Calculated properties

adsorbate-free W (110) facet, surface W atom (bonded to 10 W, and to Si of the adsorbate; level with the adsorbate-free surface's top heavy atom) beside reacted SiHCl3 (split into Cl2HSi (on W) and Cl (on W)), 0.88 nm⁻² coverage by r2SCAN+rVV10 (remark: other products may be lower) => shortest bond length W-W 2.69 Å, longest bond length W-W 3.19 Å, bond length W-Si (to the adsorbate) 2.98 Å